Computed values

| Crystal | Symmetry | Theory | b-axis electron effective mass [m0] | Electron effective mass at 6° from the a axis [m0] | Electron mass 6° off the ab-plane normal [m0] |
|---|---|---|---|---|---|
| NaSnBrCl$_2$ | P2$_1$/m, no. 11 | r2SCAN+rVV10 | 0.30 | 0.96 | 2.3 |